We ran G0W0 with spin-orbit coupling on Th(TeO3)2 (P21/c) and found that its calculated VBM–CBM gap is 5.56 eV.